Computed values

Task: estimate the r2SCAN result for CaPdZn [C2/m].
Answer: Pd 4d electron count per atom (filled states) 9.7, Pd 4d-band center vs. E<sub>F</sub> (occupied states) -3.02 eV, Zn 3d electron count per atom (filled states) 10 and Zn 3d-band center vs. E<sub>F</sub> (occupied states) -7.40 eV

Task: estimate the r2SCAN result for MnPtCuZn [F-43m].
Answer: Mn 3d electron count per atom (filled states) 5.6, Mn 3d-band center vs. E<sub>F</sub> (occupied states) -3.45 eV, Pt 5d electron count per atom (filled states) 9.3, Pt 5d-band center vs. E<sub>F</sub> (occupied states) -3.62 eV, Cu 3d electron count per atom (filled states) 9.8 and Cu 3d-band center vs. E<sub>F</sub> (occupied states) -2.95 eV

Task: estimate the r2SCAN result for Mg<sub>5</sub>Zn<sub>12</sub>Al<sub>2</sub> [C2/m].
Answer: Zn 3d electron count per atom (filled states) 10, Zn 3d-band center vs. E<sub>F</sub> (occupied states) -7.85 eV, Al 3p electron count per atom (filled states) 3.2 and Al 3p-band center vs. E<sub>F</sub> (occupied states) -3.78 eV

Q: What does r2SCAN give for MnGeO [Imm2]?
A: The Mn 3d electron count per atom (filled states) is 5.2, the Mn 3d-band center vs. E<sub>F</sub> (occupied states) is -3.45 eV, the Ge 4s electron count per atom (filled states) is 1.5, the Ge 4s-band center vs. E<sub>F</sub> (occupied states) is -8.18 eV, the Ge 4p electron count per atom (filled states) is 2.5 and the Ge 4p-band center vs. E<sub>F</sub> (occupied states) is -3.94 eV.

Task: estimate the r2SCAN result for YCo<sub>4</sub>Sn<sub>12</sub> [Im-3].
Answer: Sn 5p electron count per atom (filled states) 2.5 and Sn 5p-band center vs. E<sub>F</sub> (occupied states) -2.97 eV

Q: What does r2SCAN give for LaNi<sub>2</sub>SbP [P4/nmm]?
A: The Sb 5s electron count per atom (filled states) is 1.5, the Sb 5s-band center vs. E<sub>F</sub> (occupied states) is -10.18 eV, the Sb 5p electron count per atom (filled states) is 3.6, the Sb 5p-band center vs. E<sub>F</sub> (occupied states) is -3.68 eV, the P 3p electron count per atom (filled states) is 3.6 and the P 3p-band center vs. E<sub>F</sub> (occupied states) is -4.12 eV.

Task: estimate the r2SCAN result for Nb<sub>2</sub>Fe<sub>2</sub>BiSb [Pm].
Answer: Nb 4d electron count per atom (filled states) 4.3, niobium 4d band centre (filled states only, valence band top at zero) -2.14 eV, Fe 3d electron count per atom (filled states) 7.1, iron 3d band centre (filled states only, valence band top at zero) -1.29 eV, Bi 6s electron count per atom (filled states) 1.5 and bismuth 6s band centre (filled states only, valence band top at zero) -11.76 eV

Q: What does r2SCAN give for Ba<sub>2</sub>CuGe<sub>3</sub> [Fmmm]?
A: The Ba 5p electron count per atom (filled states) is 6.0, the Ba 5p-band center vs. E<sub>F</sub> (occupied states) is -13.71 eV, the Cu 3d electron count per atom (filled states) is 9.8, the Cu 3d-band center vs. E<sub>F</sub> (occupied states) is -3.06 eV, the Ge 4s electron count per atom (filled states) is 1.5 and the Ge 4s-band center vs. E<sub>F</sub> (occupied states) is -8.44 eV.

Q: What does r2SCAN+rVV10 give for Au<sub>2</sub>InSnBi [C2/m]?
A: The Bi 6p electron count per atom (filled states) is 3.2 and the Bi 6p-band center vs. E<sub>F</sub> (occupied states) is -3.05 eV.

Task: estimate the r2SCAN result for Li<sub>6</sub>U<sub>2</sub>ZrN<sub>6</sub> [P-31m].
Answer: N 2p electron count per atom (filled states) 4.2 and N 2p-band center vs. E<sub>F</sub> (occupied states) -4.14 eV

Task: estimate the r2SCAN result for La4SiN2 [Cmcm].
Answer: La 5d electron count per atom (filled states) 1.8, La 5d-band center vs. E<sub>F</sub> (occupied states) -2.03 eV, La 4f electron count per atom (filled states) 0.2, La 4f-band center vs. E<sub>F</sub> (occupied states) -2.01 eV, Si 3p electron count per atom (filled states) 2.9 and Si 3p-band center vs. E<sub>F</sub> (occupied states) -1.50 eV

Q: What does r2SCAN+rVV10 give for TlHgBr<sub>2</sub>F [P2<sub>1</sub>/m]?
A: The Tl 6s electron count per atom (filled states) is 1.9, the thallium 6s band centre (filled states only, valence band top at zero) is -2.59 eV, the Tl 6p electron count per atom (filled states) is 0.6, the thallium 6p band centre (filled states only, valence band top at zero) is -2.48 eV, the Hg 5d electron count per atom (filled states) is 10 and the mercury 5d band centre (filled states only, valence band top at zero) is -5.68 eV.

Task: estimate the r2SCAN result for Tl<sub>2</sub>Cr<sub>2</sub>O<sub>7</sub> [P-1].
Answer: O 2p electron count per atom (filled states) 4.6 and oxygen 2p band centre (filled states only, valence band top at zero) -2.57 eV

Task: estimate the r2SCAN+U result for Mo<sub>2</sub>P<sub>4</sub>O<sub>15</sub> [P2<sub>1</sub>/c].
Answer: Mo 4d electron count per atom (filled states) 3.5, molybdenum 4d band centre (filled states only, valence band top at zero) -4.35 eV, P 3p electron count per atom (filled states) 1.0, phosphorus 3p band centre (filled states only, valence band top at zero) -6.40 eV, O 2p electron count per atom (filled states) 4.9 and oxygen 2p band centre (filled states only, valence band top at zero) -3.89 eV

Task: estimate the r2SCAN result for Ac<sub>3</sub>I<sub>2</sub>O<sub>10</sub> [I4/mmm].
Answer: Ac 6d electron count per atom (filled states) 1.0, Ac 6d-band center vs. E<sub>F</sub> (occupied states) -4.03 eV, Ac 5f electron count per atom (filled states) 0.4, Ac 5f-band center vs. E<sub>F</sub> (occupied states) -3.52 eV, I 5p electron count per atom (filled states) 2.0 and I 5p-band center vs. E<sub>F</sub> (occupied states) -6.93 eV

Q: What does r2SCAN give for P<sub>2</sub>TeO<sub>7</sub> [P-1]?
A: The P 3p electron count per atom (filled states) is 1.1, the phosphorus 3p band centre (filled states only, valence band top at zero) is -5.73 eV, the Te 5s electron count per atom (filled states) is 1.6, the tellurium 5s band centre (filled states only, valence band top at zero) is -8.39 eV, the Te 5p electron count per atom (filled states) is 1.7 and the tellurium 5p band centre (filled states only, valence band top at zero) is -5.88 eV.

Q: What does r2SCAN give for Hf<sub>2</sub>MoGa [P4/mmm]?
A: The Hf 5d electron count per atom (filled states) is 3.0, the Hf 5d-band center vs. E<sub>F</sub> (occupied states) is -1.90 eV, the Mo 4d electron count per atom (filled states) is 5.4, the Mo 4d-band center vs. E<sub>F</sub> (occupied states) is -1.50 eV, the Ga 4s electron count per atom (filled states) is 1.0 and the Ga 4s-band center vs. E<sub>F</sub> (occupied states) is -6.97 eV.

Task: estimate the r2SCAN result for Pd<sub>15</sub>PtIn<sub>4</sub> [P4/mmm].
Answer: Pd 4d electron count per atom (filled states) 9.3, Pd 4d-band center vs. E<sub>F</sub> (occupied states) -2.50 eV, Pt 5d electron count per atom (filled states) 9.0, Pt 5d-band center vs. E<sub>F</sub> (occupied states) -2.69 eV, In 5s electron count per atom (filled states) 1.1 and In 5s-band center vs. E<sub>F</sub> (occupied states) -6.07 eV

Task: estimate the r2SCAN+U result for CaMg<sub>30</sub>NiO<sub>32</sub> [P4/mmm].
Answer: Ni 3d electron count per atom (filled states) 8.2, nickel 3d band centre (filled states only, valence band top at zero) -2.47 eV, O 2p electron count per atom (filled states) 5.5 and oxygen 2p band centre (filled states only, valence band top at zero) -2.24 eV

Task: estimate the r2SCAN result for PdAuGa4 [P4/mmm].
Answer: Pd 4d electron count per atom (filled states) 9.2, Pd 4d-band center vs. E<sub>F</sub> (occupied states) -4.00 eV, Au 5d electron count per atom (filled states) 9.5, Au 5d-band center vs. E<sub>F</sub> (occupied states) -5.68 eV, Ga 4s electron count per atom (filled states) 1.2 and Ga 4s-band center vs. E<sub>F</sub> (occupied states) -6.43 eV

Task: estimate the r2SCAN result for Y<sub>2</sub>Ni<sub>4</sub>IrGe<sub>3</sub> [P-4m2].
Answer: Ge 4s electron count per atom (filled states) 1.4, Ge 4s-band center vs. E<sub>F</sub> (occupied states) -9.46 eV, Ge 4p electron count per atom (filled states) 3.1 and Ge 4p-band center vs. E<sub>F</sub> (occupied states) -3.70 eV

Q: What does r2SCAN give for ScMn<sub>3</sub>B<sub>2</sub> [P6/mmm]?
A: The Sc 3d electron count per atom (filled states) is 1.8, the Sc 3d-band center vs. E<sub>F</sub> (occupied states) is -1.94 eV, the Mn 3d electron count per atom (filled states) is 5.8, the Mn 3d-band center vs. E<sub>F</sub> (occupied states) is -2.32 eV, the B 2p electron count per atom (filled states) is 2.8 and the B 2p-band center vs. E<sub>F</sub> (occupied states) is -3.45 eV.

Task: estimate the r2SCAN result for NaAlH<sub>3</sub>BP<sub>2</sub>O<sub>10</sub> [C2/c].
Answer: P 3p electron count per atom (filled states) 1.1, phosphorus 3p band centre (filled states only, valence band top at zero) -5.16 eV, O 2p electron count per atom (filled states) 5.0 and oxygen 2p band centre (filled states only, valence band top at zero) -2.99 eV

Q: What does r2SCAN give for K2Pd(SO4)2 [P-1]?
A: The K 3p electron count per atom (filled states) is 6.0, the potassium 3p band centre (filled states only, valence band top at zero) is -11.64 eV, the Pd 4d electron count per atom (filled states) is 8.6, the palladium 4d band centre (filled states only, valence band top at zero) is -1.25 eV, the S 3p electron count per atom (filled states) is 1.2 and the sulfur 3p band centre (filled states only, valence band top at zero) is -6.85 eV.

Task: estimate the r2SCAN+rVV10 result for C12H19NNiSi [P-1].
Answer: N 2p electron count per atom (filled states) 3.0, nitrogen 2p band centre (filled states only, valence band top at zero) -4.66 eV, H 1s electron count per atom (filled states) 0.6, hydrogen 1s band centre (filled states only, valence band top at zero) -5.71 eV, Ni 3d electron count per atom (filled states) 8.7 and nickel 3d band centre (filled states only, valence band top at zero) -1.63 eV

Task: estimate the r2SCAN result for Y<sub>2</sub>Co<sub>4</sub>GaGe<sub>3</sub> [P-4m2].
Answer: Y 4d electron count per atom (filled states) 2.1, Y 4d-band center vs. E<sub>F</sub> (occupied states) -2.71 eV, Co 3d electron count per atom (filled states) 7.9, Co 3d-band center vs. E<sub>F</sub> (occupied states) -1.80 eV, Ga 4s electron count per atom (filled states) 1.2 and Ga 4s-band center vs. E<sub>F</sub> (occupied states) -6.84 eV

Q: What does r2SCAN give for ZrTiMnIr [F-43m]?
A: The Zr 4d electron count per atom (filled states) is 3.2, the Zr 4d-band center vs. E<sub>F</sub> (occupied states) is -3.11 eV, the Ti 3d electron count per atom (filled states) is 2.8, the Ti 3d-band center vs. E<sub>F</sub> (occupied states) is -2.49 eV, the Mn 3d electron count per atom (filled states) is 6.0 and the Mn 3d-band center vs. E<sub>F</sub> (occupied states) is -1.50 eV.

Task: estimate the r2SCAN result for Sr<sub>2</sub>Pt<sub>3</sub>InSn<sub>4</sub> [P-4m2].
Answer: Pt 5d electron count per atom (filled states) 9.2, Pt 5d-band center vs. E<sub>F</sub> (occupied states) -3.34 eV, In 5s electron count per atom (filled states) 1.1, In 5s-band center vs. E<sub>F</sub> (occupied states) -6.33 eV, In 5p electron count per atom (filled states) 2.2 and In 5p-band center vs. E<sub>F</sub> (occupied states) -3.84 eV

Q: What does r2SCAN give for SrPt<sub>4</sub>Bi [F-43m]?
A: The Pt 5d electron count per atom (filled states) is 9.1, the Pt 5d-band center vs. E<sub>F</sub> (occupied states) is -3.10 eV, the Bi 6s electron count per atom (filled states) is 1.9, the Bi 6s-band center vs. E<sub>F</sub> (occupied states) is -11.17 eV, the Bi 6p electron count per atom (filled states) is 3.1 and the Bi 6p-band center vs. E<sub>F</sub> (occupied states) is -3.80 eV.

Q: What does r2SCAN give for BaCrTeO<sub>6</sub> [C2]?
A: The Te 5p electron count per atom (filled states) is 1.2, the tellurium 5p band centre (filled states only, valence band top at zero) is -5.95 eV, the O 2p electron count per atom (filled states) is 5.0 and the oxygen 2p band centre (filled states only, valence band top at zero) is -3.14 eV.

Task: estimate the r2SCAN result for Y2Rh5ZnB2 [P4/mbm].
Answer: B 2p electron count per atom (filled states) 2.4 and B 2p-band center vs. E<sub>F</sub> (occupied states) -4.04 eV

Task: estimate the r2SCAN result for SrYPd<sub>2</sub>Al<sub>4</sub> [Amm2].
Answer: Y 4d electron count per atom (filled states) 2.0, Y 4d-band center vs. E<sub>F</sub> (occupied states) -2.05 eV, Pd 4d electron count per atom (filled states) 9.3, Pd 4d-band center vs. E<sub>F</sub> (occupied states) -3.98 eV, Al 3p electron count per atom (filled states) 2.3 and Al 3p-band center vs. E<sub>F</sub> (occupied states) -2.66 eV